First-principles data

Mo5S6Se4 (Cm) by GFN1-xTB (tight binding) (remark: doubtful: it relaxed to a cell whose proportions differ from the given one's by over 8%) -> calculated min. direct gap 1.315 eV
MgRh2In (Fm-3m) by r2SCAN -> lowest ω_opt(Γ) (< 0 if imaginary) 169.0 cm⁻¹
NaYAs2O7 (C2), -2% uniaxial strain parallel to [100] by PBEsol -> calculated electronic band gap 3.81 eV
Hg7Se4Te3 (R3m) by MACE-MPA-0 (machine-learned potential) -> lowest ω_opt(Γ) (< 0 if imaginary) -72.38 cm⁻¹
LaYMn2Os2P4 (C222) by HSE06 (remark: without LO-TO splitting) -> highest-frequency Γ mode without LO–TO splitting 488 cm⁻¹
Sr2CaSbBr2Cl (P4/mmm) by optB88-vdW -> E_f -2.04 eV atom⁻¹
K3LuNb2O8 (P-3m1) by HSE06+BSE (remark: doubtful) -> lowest direct exciton binding energy 1.682 eV, E_X (lowest bright state) 4.420 eV, n(589 nm) with excitonic effects 1.890
Sb2SnSe5 (P1) by r2SCAN+D3(BJ) -> electron effective mass 0.75 m_0